Relaxed structures from a DFT study of the reaction B-O-H* + AlMe3 → B-O-AlMe2* + CH4 (next cycle's ligand exchange; following O-H* + BCl3 → O-BCl2* + HCl and then O-BCl2* + H2O → O-BCl(OH)* + HCl and then O-BCl(OH)* + H2O → O-B(OH)2* + HCl; the grafted B is bonded to one O of the surface) on α-cristobalite SiO2(101) with 4.9 single silanols per nm²

They can include metastable forms, forms that only their symmetry keeps from distorting, and reference structures, such as a clean host or a free molecule. Many lattices were held, and may come from another functional. Learned potentials proposed many of the starting structures, and made any amorphous part.

A slab (1 B, 17 H, 66 O and 32 Si atoms), relaxed in r2SCAN+rVV10 with the first 40 atoms held:
116
Lattice="12.8567 0 0 -2.0524 12.6918 0 0 0 22.5" pbc="T T F"
H 7.08 2.814 6
H 3.353 5.987 6
H -0.375 9.16 6
H 8.755 12.333 6
H 1.73 0.184 6.474
H 10.859 3.357 6.474
H 7.132 6.53 6.474
H 3.405 9.703 6.474
O 5.86 1.102 7.332
O 2.133 4.275 7.332
O 11.262 7.448 7.332
O 7.535 10.621 7.332
Si 6.589 2.542 7.355
Si 2.862 5.715 7.355
Si -0.866 8.888 7.355
Si 8.264 12.061 7.355
Si 2.254 0.294 7.843
O 9.266 0.518 7.774
Si 11.383 3.467 7.843
O 5.539 3.691 7.774
Si 7.656 6.64 7.843
O 1.812 6.864 7.774
Si 3.929 9.813 7.843
O 10.942 10.037 7.774
O 0 2.816 7.898
O 9.129 5.989 7.898
O 5.402 9.162 7.898
O 1.675 12.335 7.898
Si 5.232 0.017 8.345
O 2.383 1.84 8.29
Si 1.505 3.19 8.345
O 11.512 5.013 8.29
Si 10.634 6.363 8.345
O 7.785 8.186 8.29
Si 6.907 9.536 8.345
O 4.058 11.358 8.29
O 7.806 2.577 8.414
O 4.078 5.75 8.414
O 0.351 8.923 8.414
O 9.48 12.096 8.414
Si 9.111 1.723 8.847
Si 1.647 8.066 8.85
Si 10.773 11.237 8.849
O 10.41 2.68 8.863
Si 5.378 4.892 8.856
O 6.68 5.848 8.865
O 2.955 9.017 8.871
O -0.771 12.182 8.869
O 1.551 3.834 9.819
O 10.691 7.016 9.815
O 6.914 10.155 9.838
O 5.265 0.606 9.856
O 8.957 1.148 10.343
O 1.414 7.504 10.349
O 10.499 10.662 10.332
O 5.189 4.32 10.357
O 0.191 2.07 11.206
O 9.221 5.324 11.17
Si 10.019 6.73 11.247
Si 4.642 0.325 11.32
Si 0.917 3.519 11.263
O 5.504 8.489 11.298
Si 6.297 9.905 11.308
O 1.802 11.593 11.268
O -0.15 4.678 11.62
O 8.998 7.922 11.6
O 3.619 1.519 11.691
O 5.306 11.117 11.693
Si 11.045 10.804 11.845
Si 9.466 1.385 11.863
Si 5.688 4.5 11.891
Si 1.917 7.624 11.879
O -0.343 10.13 11.908
O 3.4 7.02 12.026
O 10.93 0.754 12.111
O 7.176 3.906 12.094
O 9.593 2.952 12.233
Si 8.717 4.303 12.33
O 5.781 6.062 12.306
Si 1.152 10.543 12.309
O -1.634 12.35 12.277
Si 12.489 1.069 12.362
O 2.089 3.56 12.372
O 11.177 6.704 12.376
Si 4.92 7.426 12.377
O 2.019 9.175 12.369
O 7.478 9.901 12.409
O 5.778 0.296 12.474
Si -0.381 5.815 12.749
O 8.393 0.654 12.806
Si 3.39 2.69 12.794
O 4.676 3.674 12.842
O 0.903 6.8 12.832
Si 8.781 9.019 12.774
O 10.057 10.015 12.848
Si 5.145 12.268 12.833
O -0.123 1.78 13.81
O 8.928 5.027 13.779
O 1.157 11.233 13.78
O 4.93 8.086 13.865
H 0.787 1.749 14.144
H 9.822 4.962 14.146
O 2.991 2.073 14.237
O -0.743 5.108 14.171
H 8.689 7.335 14.238
O 8.479 8.277 14.184
H -0.412 4.211 14.308
H 5.788 8.282 14.263
O 5.17 11.697 14.336
H 3.495 1.344 14.642
H 2.877 9.517 14.572
H 4.524 11.031 14.621
B 2.075 11.326 14.774
O 2.946 10.319 15.109
O 2.139 12.509 15.46
H 2.854 12.538 16.104

A slab (1 B, 17 H, 66 O and 32 Si atoms), relaxed in r2SCAN+rVV10 with the first 40 atoms held:
116
Lattice="12.8567 0 0 -2.0524 12.6918 0 0 0 22.5" pbc="T T F"
H 7.08 2.814 6
H 3.353 5.987 6
H -0.375 9.16 6
H 8.755 12.333 6
H 1.73 0.184 6.474
H 10.859 3.357 6.474
H 7.132 6.53 6.474
H 3.405 9.703 6.474
O 5.86 1.102 7.332
O 2.133 4.275 7.332
O 11.262 7.448 7.332
O 7.535 10.621 7.332
Si 6.589 2.542 7.355
Si 2.862 5.715 7.355
Si -0.866 8.888 7.355
Si 8.264 12.061 7.355
Si 2.254 0.294 7.843
O 9.266 0.518 7.774
Si 11.383 3.467 7.843
O 5.539 3.691 7.774
Si 7.656 6.64 7.843
O 1.812 6.864 7.774
Si 3.929 9.813 7.843
O 10.942 10.037 7.774
O 0 2.816 7.898
O 9.129 5.989 7.898
O 5.402 9.162 7.898
O 1.675 12.335 7.898
Si 5.232 0.017 8.345
O 2.383 1.84 8.29
Si 1.505 3.19 8.345
O 11.512 5.013 8.29
Si 10.634 6.363 8.345
O 7.785 8.186 8.29
Si 6.907 9.536 8.345
O 4.058 11.358 8.29
O 7.806 2.577 8.414
O 4.078 5.75 8.414
O 0.351 8.923 8.414
O 9.48 12.096 8.414
Si 10.775 11.239 8.847
Si 9.109 1.719 8.856
O 10.41 2.675 8.866
Si 5.38 4.894 8.852
O 6.681 5.851 8.863
Si 1.651 8.062 8.851
O 2.95 9.025 8.867
O -0.771 12.186 8.871
O 5.197 0.626 9.846
O 1.533 3.831 9.821
O 10.689 7.02 9.815
O 6.935 10.196 9.818
O 1.471 7.449 10.335
O 10.52 10.667 10.335
O 8.943 1.15 10.362
O 5.214 4.324 10.353
O 9.292 5.297 11.199
O 5.492 8.527 11.213
Si 4.628 0.446 11.346
O 0.229 2.098 11.296
Si 0.922 3.564 11.285
Si 10.04 6.732 11.256
Si 6.294 9.931 11.27
O 1.788 11.725 11.462
O -0.16 4.719 11.625
O 8.99 7.908 11.601
O 3.634 1.655 11.741
O 5.284 11.129 11.658
Si 11.078 10.796 11.843
Si 9.479 1.345 11.884
Si 5.741 4.559 11.869
Si 1.976 7.638 11.863
O -0.306 10.144 11.923
O 10.959 0.737 12.082
O 7.208 3.926 12.089
O 3.46 7.046 12.084
O 5.882 6.129 12.225
O 2.085 9.207 12.228
O 9.583 2.905 12.286
Si 4.993 7.472 12.345
O -1.612 12.337 12.314
O 5.874 0.507 12.375
Si 12.506 1.06 12.405
O 2.104 3.691 12.373
Si 8.753 4.287 12.355
O 11.203 6.762 12.38
O 7.474 9.922 12.377
Si 1.194 10.535 12.384
Si 8.772 9.03 12.747
Si 3.411 2.851 12.828
Si -0.353 5.872 12.75
O 0.942 6.842 12.82
O 10.068 10.004 12.836
Si 5.1 12.292 12.768
O 8.459 0.544 12.853
O 4.705 3.82 12.856
O 8.963 5.014 13.802
O 5.178 8.167 13.809
O -0.16 1.702 13.886
O 1.23 10.948 13.939
H 9.858 4.952 14.169
O -0.722 5.194 14.184
H 6.073 8.128 14.177
O 8.418 8.311 14.163
O 4.742 11.646 14.224
H 0.693 1.557 14.325
O 3.044 2.313 14.299
H 8.722 7.401 14.278
H 4.889 10.699 14.338
H -0.283 4.368 14.415
H 3.624 1.683 14.764
B 1.076 11.996 14.804
H -0.859 11.832 14.92
H 3.006 12.359 14.931
O 4.207 0.018 15.246
O -0.149 12.385 15.262

A slab (1 B, 17 H, 66 O and 32 Si atoms), relaxed in r2SCAN+rVV10 with the first 40 atoms held:
116
Lattice="12.8567 0 0 -2.0524 12.6918 0 0 0 22.5" pbc="T T F"
H 7.08 2.814 6
H 3.353 5.987 6
H -0.375 9.16 6
H 8.755 12.333 6
H 1.73 0.184 6.474
H 10.859 3.357 6.474
H 7.132 6.53 6.474
H 3.405 9.703 6.474
O 5.86 1.102 7.332
O 2.133 4.275 7.332
O 11.262 7.448 7.332
O 7.535 10.621 7.332
Si 6.589 2.542 7.355
Si 2.862 5.715 7.355
Si -0.866 8.888 7.355
Si 8.264 12.061 7.355
Si 2.254 0.294 7.843
O 9.266 0.518 7.774
Si 11.383 3.467 7.843
O 5.539 3.691 7.774
Si 7.656 6.64 7.843
O 1.812 6.864 7.774
Si 3.929 9.813 7.843
O 10.942 10.037 7.774
O 0 2.816 7.898
O 9.129 5.989 7.898
O 5.402 9.162 7.898
O 1.675 12.335 7.898
Si 5.232 0.017 8.345
O 2.383 1.84 8.29
Si 1.505 3.19 8.345
O 11.512 5.013 8.29
Si 10.634 6.363 8.345
O 7.785 8.186 8.29
Si 6.907 9.536 8.345
O 4.058 11.358 8.29
O 7.806 2.577 8.414
O 4.078 5.75 8.414
O 0.351 8.923 8.414
O 9.48 12.096 8.414
Si 5.383 4.896 8.847
Si 10.774 11.236 8.846
Si 9.107 1.718 8.853
O 10.41 2.673 8.866
O 6.681 5.854 8.864
Si 1.652 8.066 8.854
O 2.952 9.025 8.867
O -0.774 12.187 8.871
O 5.211 0.632 9.843
O 1.536 3.802 9.839
O 10.682 7.018 9.817
O 6.938 10.203 9.813
O 5.224 4.32 10.346
O 10.514 10.628 10.317
O 8.918 1.141 10.351
O 1.48 7.482 10.352
O 9.298 5.297 11.216
O 5.487 8.537 11.204
Si 4.617 0.447 11.332
O 0.148 2.145 11.34
Si 0.913 3.57 11.309
Si 10.035 6.737 11.262
Si 6.29 9.94 11.26
O 1.761 11.735 11.415
O -0.121 4.773 11.627
O 8.979 7.907 11.612
O 5.274 11.137 11.64
O 3.636 1.669 11.718
Si 11.075 10.784 11.823
Si 9.462 1.327 11.868
Si 5.75 4.57 11.858
Si 1.98 7.686 11.88
O -0.311 10.125 11.907
O 10.929 0.687 12.046
O 7.212 3.931 12.098
O 3.459 7.081 12.108
O 5.883 6.142 12.204
O -1.606 12.34 12.214
O 9.587 2.888 12.264
Si 5.001 7.486 12.344
O 2.087 9.252 12.265
O 5.84 0.485 12.393
Si 12.473 1.025 12.389
O 2.085 3.651 12.42
Si 8.763 4.273 12.36
O 11.199 6.779 12.386
O 7.463 9.934 12.374
Si 1.168 10.573 12.374
Si 8.764 9.047 12.745
O 8.431 0.552 12.848
Si 3.43 2.848 12.824
O 4.701 3.845 12.837
Si -0.34 5.915 12.756
O 0.943 6.896 12.839
O 10.06 10.013 12.823
Si 5.083 12.286 12.761
O 8.982 4.966 13.82
O 5.216 8.174 13.808
O -0.171 1.57 13.903
O 1.167 11.063 13.904
H 6.122 8.141 14.15
H 9.885 4.916 14.169
O -0.706 5.232 14.19
O 8.389 8.35 14.169
O 4.748 11.615 14.215
O 3.188 2.281 14.316
H 8.771 7.483 14.35
H 4.935 10.674 14.321
H 0.476 1.059 14.412
H -0.183 4.474 14.473
H 3.87 1.716 14.714
B 1.135 12.045 14.84
H 3.103 12.245 14.962
O -0.075 12.456 15.34
O 2.279 12.632 15.314
H 2.11 0.425 16.029

A slab (1 B, 17 H, 66 O and 32 Si atoms), relaxed in r2SCAN+rVV10 with the first 40 atoms held:
116
Lattice="12.8567 0 0 -2.0524 12.6918 0 0 0 27.5" pbc="T T F"
H 7.08 2.814 6
H 3.353 5.987 6
H -0.375 9.16 6
H 8.755 12.333 6
H 1.73 0.184 6.474
H 10.859 3.357 6.474
H 7.132 6.53 6.474
H 3.405 9.703 6.474
O 5.86 1.102 7.332
O 2.133 4.275 7.332
O 11.262 7.448 7.332
O 7.535 10.621 7.332
Si 6.589 2.542 7.355
Si 2.862 5.715 7.355
Si -0.866 8.888 7.355
Si 8.264 12.061 7.355
Si 2.254 0.294 7.843
O 9.266 0.518 7.774
Si 11.383 3.467 7.843
O 5.539 3.691 7.774
Si 7.656 6.64 7.843
O 1.812 6.864 7.774
Si 3.929 9.813 7.843
O 10.942 10.037 7.774
O 0 2.816 7.898
O 9.129 5.989 7.898
O 5.402 9.162 7.898
O 1.675 12.335 7.898
Si 5.232 0.017 8.345
O 2.383 1.84 8.29
Si 1.505 3.19 8.345
O 11.512 5.013 8.29
Si 10.634 6.363 8.345
O 7.785 8.186 8.29
Si 6.907 9.536 8.345
O 4.058 11.358 8.29
O 7.806 2.577 8.414
O 4.078 5.75 8.414
O 0.351 8.923 8.414
O 9.48 12.096 8.414
Si 9.111 1.723 8.847
Si 10.773 11.237 8.848
O 10.41 2.681 8.863
Si 5.378 4.892 8.856
O 6.68 5.848 8.865
Si 1.647 8.066 8.85
O 2.955 9.016 8.871
O -0.771 12.183 8.869
O 1.549 3.833 9.82
O 10.689 7.015 9.817
O 6.914 10.153 9.839
O 5.265 0.605 9.857
O 8.956 1.148 10.343
O 1.411 7.504 10.348
O 10.499 10.661 10.331
O 5.188 4.32 10.357
O 0.188 2.068 11.207
O 9.224 5.317 11.172
Si 10.019 6.726 11.249
Si 4.64 0.32 11.319
Si 0.915 3.516 11.264
O 5.507 8.481 11.297
Si 6.297 9.899 11.308
O 1.801 11.587 11.261
O -0.151 4.675 11.624
O 8.996 7.916 11.606
O 3.616 1.512 11.693
O 5.302 11.108 11.694
Si 11.044 10.802 11.844
Si 9.464 1.379 11.863
Si 5.687 4.496 11.891
Si 1.916 7.622 11.877
O -0.344 10.126 11.907
O 3.399 7.016 12.021
O 10.928 0.748 12.11
O 7.174 3.903 12.091
O 9.589 2.945 12.238
Si 8.716 4.298 12.33
O 5.778 6.056 12.312
Si 1.151 10.539 12.306
O -1.634 12.348 12.275
Si 12.487 1.065 12.363
O 2.088 3.554 12.373
O 11.177 6.701 12.378
Si 4.918 7.422 12.376
O 2.019 9.171 12.37
O 7.477 9.896 12.41
O 5.775 0.288 12.474
O 8.391 0.645 12.804
Si 3.388 2.684 12.796
O 4.675 3.667 12.842
Si -0.381 5.813 12.752
O 0.903 6.798 12.832
Si 8.781 9.016 12.776
O 10.056 10.013 12.848
Si 5.141 12.26 12.834
O -0.127 1.773 13.811
O 8.922 5.022 13.78
O 1.156 11.235 13.774
O 4.922 8.085 13.863
H 0.784 1.742 14.146
O 2.989 2.069 14.239
H 9.815 4.956 14.15
O -0.74 5.11 14.176
H 8.685 7.335 14.242
O 8.484 8.279 14.19
H -0.405 4.216 14.318
H 5.777 8.29 14.262
O 5.168 11.689 14.337
H 3.49 1.339 14.645
H 2.877 9.517 14.566
H 4.516 11.03 14.626
B 2.067 11.322 14.775
O 2.94 10.316 15.108
O 2.12 12.5 15.47
H 2.824 12.525 16.126
